The reaction [C6H6N]* + ZrCl4 → Cl* + [C6H6N]ZrCl3 at a full inhibitor layer of aniline (bound by aniline + OH* → C6H6N* + H2O; 4.2 per nm²), less one molecule per cell, on amorphous HfO2 with 6.7 OH per nm² (1.19 nm² cell) was studied in rev-vdW-DF2//r²SCAN+rVV10 (remark: not checked against measurements; one patch of a glass that a learned potential made), where its ΔEr for non-interacting reactants going to non-interacting products equals 0.21 eV.
Within rev-vdW-DF2//r²SCAN+rVV10, the reaction Ru(EtCp)2 → C14H17Ru* + H* (by C-H scission, on the surface's metal atoms; Ru(EtCp)2 = bis(ethylcyclopentadienyl)ruthenium) at a full inhibitor layer of diethyl disulfide (bound by Et2S2 → 2 C2H5S*; 2.8 per nm²) on pristine (100) surface of TiN (1.78 nm² supercell) (remark: not checked against measurements; from a constrained structure, not a true saddle; its electronic state is in doubt) is found to have an ETS − E(separated reactants) of 2.41 eV, an Ea from the adsorbed state of 2.97 eV and a change in transition-state energy due to the inhibitor (inhibited − uninhibited, most favorable site on each) of 1.93 eV.
Within transition-state theory on rev-vdW-DF2//r²SCAN+rVV10, the reaction Ru(tmm)(CO)3 → Ru(CO)3* + tmm* (Ru(tmm)(CO)3 = tricarbonyl(trimethylenemethane)ruthenium) at a full inhibitor layer of benzenethiol (bound by PhSH → C6H5S* + ½ H2; 5.4 per nm²), less one molecule per cell, on Cu (111), bare (lateral cell area 1.48 nm², under 10 Pa of gas) (remark: not checked against measurements; a lower path may exist; from a constrained structure, not a true saddle; includes a rearrangement of the surface; the final products' energy is unknown; the inhibitors move aside, over an unknown barrier; the top may be a constrained point on the way into the layer; with estimated vibrations) is found to have a log10 of the net rate per site in s⁻¹ at 150 °C, ignoring competing reactions of -49.6, a log10 of the net rate per site in s⁻¹ at 250 °C, ignoring competing reactions of -40.4 and a log10 of the net rate per site in s⁻¹ at 350 °C, ignoring competing reactions of -34.0.
Bis(ethylcyclopentadienyl)ruthenium adsorbed on a full inhibitor layer of butylsilane (bound by SiH3(nBu) → SiC4H10* + H2; 6.3 per nm²) on Ru (0001), bare (1.57 nm² supercell) was studied in transition-state theory on r²SCAN+rVV10 (remark: not checked against measurements; the reference layer relaxed to a lower form; with estimated vibrations), where its activation energy for molecular desorption from the Arrhenius equation at 250 °C equals 0.57 eV, its log10 A (s⁻¹), molecular desorption, 250 °C equals 18.2, its decadic logarithm of the molecular desorption rate constant in s⁻¹ at 150 °C equals 11.4 and its decadic logarithm of the molecular desorption rate constant in s⁻¹ at 250 °C equals 12.7.
The reaction Hf(MeCp)2Me2 → C14H19Hf* + H* (by C-H scission; Hf(MeCp)2Me2 = dimethylbis(methylcyclopentadienyl)hafnium) at a full inhibitor layer of acetylacetone (enol) (bound by Hacac → C5H7O2* + ½ H2; 2.7 per nm²) on W (110), bare (lateral cell area 1.48 nm², under 10 Pa of gas) was studied in transition-state theory on optB88-vdW//r²SCAN+rVV10 (remark: not checked against measurements; a product has no bond to the surface, and might desorb; with estimated vibrations), where its base-10 logarithm of the reverse rate coefficient in s⁻¹ at 250 °C equals 3.3.
The reaction O-[C3H9Si]* + Ru(EtCp)(dmpd) → O-Ru(EtCp)* + [C3H9Si]dmpd (Ru(EtCp)(dmpd) = (2,4-dimethylpentadienyl)(ethylcyclopentadienyl)ruthenium) at a full inhibitor layer of (dimethylamino)trimethylsilane (bound by SiMe3(NMe2) + H* → SiC3H9* + C2H7N; 2.8 per nm²), less one molecule per cell, on a-SiO2 with a surface OH coverage of 4.1 per nm² (lateral cell area 1.45 nm², under 10 Pa of gas) was studied in transition-state theory on rev-vdW-DF2//r²SCAN+rVV10 (remark: not checked against measurements; a higher saddle may lie on the way; from a constrained structure, not a true saddle; one patch of a glass that a learned potential made; the slab has a lower form; with estimated vibrations), where its log10 of the surface reaction rate constant relative to the adsorbed state, k in s⁻¹, T = 250 °C equals -14.3.